First-principles data

In9Y2Ca (P4/mmm), Ag_{In} (site 1 of 4), 1 in every 18 substituted by r2SCAN meta-GGA → cell parameter a 4.620 Å, unit-cell parameter c 13.78 Å, average distance from the dopant site to its 12 nearest neighbors 3.220 Å, volumetric strain based on volume per atom -1.365 %
BaPt4Si4 (I4/m) by r2SCAN meta-GGA → cell parameter a 8.503 Å, unit-cell parameter c 4.604 Å, density ρ 10.28 g/cc, average nearest-neighbour interatomic distance 2.496 Å, separation of the closest pair of atoms 2.398 Å